Simulation summary

Within r2SCAN, TaIr4Al3 (P4/mmm) is found to have a R(450 nm) of 41 %, a R(550 nm) of 52 %, a R(633 nm) of 50 % and a R(650 nm) of 50 %.
Within r2SCAN+rVV10, Tl5TaSe6 (C2/m) is found to have a R(450 nm) of 34 %, a R(550 nm) of 37 %, a R(633 nm) of 38 % and a R(650 nm) of 38 %.
Within r2SCAN, Ir2ZrGa (I4/mmm) is found to have a R(450 nm) of 54 %, a R(550 nm) of 47 %, a R(633 nm) of 49 % and a R(650 nm) of 51 %.
Zr3Rh2Sn3 (P-62m) was studied in r2SCAN, where its R(450 nm) equals 54 %, its R(550 nm) equals 52 %, its R(633 nm) equals 52 % and its R(650 nm) equals 52 %.